Simulation summary

compound; space group; case; functional; result
Ba15 Ge16 Si16 V1; P1; -; r2SCAN; formation energy -0.42 eV per atom
NiSi64; P-43m; no spin; r²SCAN+rVV10; "density 2.40 g/cm³; cohesive energy 4.80 eV/atom"
Cu1 Pt3 Tb4; Pm; -; r2SCAN; "shear modulus 33 GPa; Young's modulus 89 GPa"
beta-CeZnPO; -; -; r2SCAN; volume 17.9 Å³ per atom
Cu2ZnSnSe3S; P1; -; the study of doping limits (r²SCAN, against HSE06's band edges); "n-type doping limit below the conduction-band bottom 0.24 eV; p-type doping limit above the valence-band top 0.06 eV"
Al1 Fe1 Ga1; P4/nmm; -; r2SCAN; volume 13.0 Å³ per atom
C1 Hf1 Nb1; Pmn2_1; dilute In dopant; r2SCAN; "heat of solution of In 2.68 eV; heat of solution of In at saturation 3.46 eV; change of volume by one atom of In -0.6 Å³"
In1 Sb2 Se3; C2/m; -; r²SCAN+rVV10; "shear modulus 12 GPa; Young's modulus 31 GPa"